Computed values

Within GGA-PBE, Ta3VO10 (space group Pm, No. 6) (uniaxial strain ε = +2% along [100]) is found to have a strain-induced change in total energy of 2.881 meV per atom and a σ_uniaxial (tensile > 0) of 3.370 GPa.

C14 Laves phase NbFe2 (space group P63/mmc, No. 194) (+0.75% shear, axes [0001] and [1-100]) was studied in PET-OMat-S (machine-learned potential), where its strain-induced change in total energy equals 0.144 meV per atom and its shear stress equals 0.459 GPa.

NiAs-type nickel(II) telluride (+0.5% equibiaxial strain in (0001)) was studied in MACE-MPA-0 (machine-learned potential), where its strain-induced change in total energy equals 0.491 meV per atom and its mean biaxial stress (tension positive) equals 0.836 GPa.

Within MACE-MPA-0+D3(BJ) (machine-learned potential), Mo2SSe2Te (space group P3m1, No. 156) ((0001) in-plane biaxial strain of +1.5%, no out-of-plane cell relaxation) is found to have a strain-induced change in total energy of 5.190 meV per atom and a mean biaxial stress (tension positive) of 2.573 GPa.

CuAl (space group P-6m2) (-2.25% uniaxial strain along [0001], other dimensions held) was studied in EAM (force field), where its strain-induced change in total energy equals 4.652 meV per atom and its σ_uniaxial (tensile > 0) equals -5.171 GPa.

Within GGA-PBEsol, YInN2 (space group Cm, No. 8) ((010) in-plane biaxial strain of +3.6%, no out-of-plane cell relaxation) (remark: doubtful) is found to have a strain-induced change in total energy of 39.59 meV per atom.

A 2D slab of NiClI (biaxially strained in plane by -0.5%) was studied in SevenNet-0 (machine-learned potential), where its strain-induced change in total energy equals 0.381 meV per atom and its mean in-plane 2D stress (positive = tensile) equals -0.308 N/m.

MgCd2ZnO4 (space group Pm, No. 6) (uniaxial strain ε = +3% along [001]) was studied in MACE-MPA-0 (machine-learned potential), where its strain-induced change in total energy equals 3.497 meV per atom and its σ_uniaxial (tensile > 0) equals 2.626 GPa.

Within DFT-LDA, InGa3Se2S2 (space group P3m1, No. 156) (+3% equibiaxial strain in (0001)) is found to have a strain-induced change in total energy of 14.55 meV per atom and a mean biaxial stress (tension positive) of 3.179 GPa.

Within GFN1-xTB (tight binding), Hf2Ti5N7 (space group Immm, No. 71) (-1.2% equibiaxial strain in (001)) is found to have a strain-induced change in total energy of 2.639 meV per atom and a mean biaxial stress (tension positive) of -4.910 GPa.

Within Stillinger-Weber (force field), Zn2SeTe (space group R3m, No. 160) (uniaxial strain ε = +3% along [0001]) is found to have a strain-induced change in total energy of 6.694 meV per atom and a σ_uniaxial (tensile > 0) of 2.796 GPa.

Within RPBE, Ca3CTe (space group Pm-3m, No. 221) (uniaxial strain ε = -2.25% along [001]) is found to have a strain-induced change in total energy of 3.966 meV per atom and a σ_uniaxial (tensile > 0) of -2.098 GPa.

MgMnOSe (space group Pm, No. 6) (+1% equibiaxial strain in (010)) was studied in PET-OMat-S (machine-learned potential), where its strain-induced change in total energy equals 1.391 meV per atom and its mean biaxial stress (tension positive) equals 1.389 GPa.

A 2D slab of HfTiSe4 (uniaxially strained by +2% along a shortest lattice vector) was studied in PET-OMAD-S (machine-learned potential), where its strain-induced change in total energy equals 2.721 meV per atom and its 2D uniaxial stress σ (positive in tension) equals 1.148 N/m.

CdHgZn2Se4 (space group P3m1, No. 156) ((11-20) in-plane biaxial strain of +2%, no out-of-plane cell relaxation) was studied in RPBE, where its strain-induced change in total energy equals 6.627 meV per atom and its mean biaxial stress (tension positive) equals 1.819 GPa.

Within r2SCAN+D4, t-tellurium (+4.5% shear, axes [1-100] and [0001]) is found to have a strain-induced change in total energy of 7.254 meV per atom and a shear stress of 1.543 GPa.

AuCuSn2 (space group Pmma, No. 51) (uniaxial strain ε = +1.5% along [010]) was studied in SevenNet-0 (machine-learned potential), where its strain-induced change in total energy equals 0.432 meV per atom and its σ_uniaxial (tensile > 0) equals 0.434 GPa.

Within SevenNet-l3i5 (machine-learned potential), La2FeAlO6 (space group R-3, No. 148) ((0001) in-plane biaxial strain of +3%, no out-of-plane cell relaxation) is found to have a strain-induced change in total energy of 25.24 meV per atom and a mean biaxial stress (tension positive) of 10.87 GPa.

carbon (C) (space group Fd-3m, No. 227) (uniaxial strain ε = -1% along [001]) was studied in LCBOP (force field), where its strain-induced change in total energy equals 1.868 meV per atom and its σ_uniaxial (tensile > 0) equals -10.55 GPa.

Fe3Co2Ni7 (space group Pmm2) (+3.6% biaxial strain in the (001) plane) was studied in EAM (force field), where its strain-induced change in total energy equals 8.242 meV per atom and its mean biaxial stress (tension positive) equals 2.405 GPa.

CuZr (space group Pm-3m, No. 221) (+1.5% equibiaxial strain in (111)) was studied in EAM (force field), where its strain-induced change in total energy equals 5.491 meV per atom and its mean biaxial stress (tension positive) equals 3.395 GPa.

Within PET-MAD-S 1.6 (machine-learned potential), Ti4V3MoN4 (space group Pmm2, No. 25) (+1.5% equibiaxial strain in (010)) is found to have a strain-induced change in total energy of 7.546 meV per atom and a mean biaxial stress (tension positive) of 6.545 GPa.

La2YAl3O9 (space group P-3m1, No. 164) (uniaxial strain ε = +0.8% along [11-20]) was studied in SevenNet-l3i5 (machine-learned potential), where its strain-induced change in total energy equals 0.652 meV per atom and its σ_uniaxial (tensile > 0) equals 2.403 GPa.

Within MACE-MPA-0 (machine-learned potential), FeIrNi2 (space group Pmm2) (+1% uniaxial strain along [010]) is found to have a strain-induced change in total energy of 0.822 meV per atom and a σ_uniaxial (tensile > 0) of 2.165 GPa.

LAO (LaAlO3) (space group Imma, No. 74) (-3% equibiaxial strain in (001)) was studied in PET-OMat-S (machine-learned potential), where its strain-induced change in total energy equals 26.55 meV per atom and its mean biaxial stress (tension positive) equals -13.48 GPa.

InFeNP (space group Pmm2, No. 25) (-1.5% equibiaxial strain in (001)) was studied in PET-OMAD-S (machine-learned potential), where its strain-induced change in total energy equals 4.577 meV per atom and its mean biaxial stress (tension positive) equals -2.832 GPa.

Within revTPSS, ScAl2N3 (space group P3m1, No. 156) (+1% equibiaxial strain in (0001)) is found to have a strain-induced change in total energy of 2.472 meV per atom and a mean biaxial stress (tension positive) of 3.631 GPa.

Within SevenNet-l3i5 (machine-learned potential), tetragonal calcium titanium oxide perovskite ((001) in-plane biaxial strain of +2.4%, no out-of-plane cell relaxation) is found to have a strain-induced change in total energy of 14.33 meV per atom and a mean biaxial stress (tension positive) of 7.971 GPa.

IrPtGe2 (space group Pmc21, No. 26) (-3.6% equibiaxial strain in (010)) was studied in MACE-MPA-0 (machine-learned potential), where its strain-induced change in total energy equals 36.32 meV per atom and its mean biaxial stress (tension positive) equals -10.28 GPa.

Ag6InSn (space group P4/mmm) (-1.5% biaxial strain in the (001) plane) was studied in GGA-PBEsol (remark: doubtful), where its strain-induced change in total energy equals 1.309 meV per atom.

Ti3SiO8 (space group P2/m, No. 10) (-2.4% equibiaxial strain in (001)) was studied in rigid-ion Morse (force field), where its strain-induced change in total energy equals 16.49 meV per atom and its mean biaxial stress (tension positive) equals -11.37 GPa.

MgZnO2 (space group R-3m, No. 166) (uniaxial strain ε = +1.5% along [0001]) was studied in GGA-PBE, where its strain-induced change in total energy equals 1.716 meV per atom and its σ_uniaxial (tensile > 0) equals 3.959 GPa.